Computed values

CaMg2I6, neutral magnesium-site vacancy (V(Mg)) in a sheet, 27-atom cell by HSE06 (remark: doubtful) → E_vac − E_VBM 6.56 eV